monoclinic In2Ge2O7, Ta_Ge defect, on 1 of 8 sublattice sites
functional: r²SCAN
unit-cell parameter a: 6.713 Å
b-axis lattice constant: 8.898 Å
unit-cell edge length c: 4.999 Å
⟨d⟩ from the doped site to its 4 NNs: 1.860 Å
relative change in mean atomic volume: 2.317 %

Co5Pt2 in C2/m, #12
functional: r²SCAN
average volume per atom: 12 Å³/atom

RbLiRuF6 in P312, (11-20) surface, 7.9 Å film
functional: HSE06
electron affinity χ: 5.6 eV

Hf3TaRh2(110) surface in P4/mmm, #123, t_film = 9.2 Å
functional: r²SCAN
near-Fermi-level density of states (DOS, window half-width ≈ 0.2 eV): 0.651 states/eV per atom

ordered Hg0.75Zn0.25Se(100) surface in I-42m, #121, t_film = 9.0 Å
functional: LDA
calculated minimum vertical band gap: 0.723 eV

Ca4Cu6AlInSn8 in I-42m
functional: r²SCAN
average volume per atom: 22 Å³/atom

MgC2(110) surface in P42/mnm, #136, t_film = 13.9 Å
functional: HISS
ionization energy: 7.8 eV

CaMg2S3 in Immm, (010) surface, 8.1 Å film
functional: PBEsol
electron affinity χ: 2.1 eV

MgCu2SiSe3Te in Cm, #8
functional: PBEsol
transverse acoustic velocity vT in polycrystalline form: 2.159 km s⁻¹
θD^el: 254.2 K

CuO2Br, thin (11-20)-oriented layer, about 9 Å thick, orientation given in the ordered crystal's axes, with silver in place of the outermost copper
functional: PBEsol
average nearest-neighbor distance: 1.968 Å
vertical height h between the lowest and highest atoms: 8.055 Å
shortest interatomic distance between a substituted site and the remainder of the film: 2.062 Å

Sn3Sb2Se6(10-11) surface in P-31m, #162, t_film = 9.3 Å
functional: PBEsol
ionization energy: 4.1 eV

BaZnP in C2/m, #12
functional: PBEsol+D3
near-Fermi-level density of states (DOS, window half-width ≈ 0.2 eV): 0.311 states/eV per atom

CaSn2Br6 in C2/m, #12, two-dimensional structure, thickness of 2 layers
functional: HSE06
remark: doubtful
direction-averaged hole mass mh (harmonic mean): 1.754 m_0

Cr23C6 in Fm-3m, Cd substituting for Cr (4-fold site), 1 in 23
functional: r²SCAN
unit-cell parameter a: 10.56 Å
⟨d⟩ from the doped site to its 4 NNs: 2.683 Å
relative change in mean atomic volume: 2.316 %

NdTiGe in P4/nmm, #129
functional: PBEsol+DMFT
largest lasting magnetic moment of any d shell in the paramagnetic regime: 0.351 μ_B
largest equal-time local magnetic moment of any d shell: 1.654 μ_B
quasiparticle mass enhancement 1/Z: 1.217

LiScI4 in C2/m, sheet, 2 layers
functional: PET-MAD-S 1.6+D3(BJ) (machine-learned potential)
energy of cleavage: 0.2 J m-2

La3MnAlS7 in P63, #173, Ga_Mn defect, on 1 of 4 sublattice sites
functional: PBEsol
remark: not the ground state
substitution energy E_sub: 0.5 eV

Li2In2STe3 in C2, #5
functional: RS-DDH
calculated largest gap near EF: 2.459 eV
calculated occupied-unoccupied gap: 2.459 eV

TaBSe in R-3m, #166, neutral Ta_i defect, 24-site supercell, all Δμ = 0 relative to the elemental phases
functional: HSE06+D3(BJ)
remark: doubtful: it includes the strain energy of another functional's geometry
E_f: 3.4 eV

SrAg3Ga in I4mm, #107, neutral Ga_i defect, 25-site supercell, all Δμ = 0 relative to the elemental phases
functional: LDA
remark: doubtful: it includes the strain energy of another functional's geometry
E_f: -0.1 eV

NpPd2Ge2 in I4/mmm, #139
functional: PBEsol+SOC
near-Fermi-level density of states (DOS, window half-width ≈ 0.2 eV): 1.586 states/eV per atom
maximum site-projected spin moment: 3.278 μ_B
largest absolute orbital contribution to an atom's magnetic moment: 3.760 μ_B

CaMgLa2(110) surface in P4/mmm, #123, t_film = 11.3 Å
functional: HSE03+SOC
remark: doubtful: it includes the strain energy of another functional's geometry
surface energy per unit area: 0.7 J m-2

rock-salt TaC in Fm-3m, Al substituting for Ta, 1 in 16
functional: vdW-DF2
near-Fermi-level density of states (DOS, window half-width ≈ 0.4 eV): 0.349 states/eV per atom

Co2NiCu3(11-20) surface in P3m1, #156, t_film = 7.4 Å
functional: PBEsol
magnetic moment: 0.7 μB/atom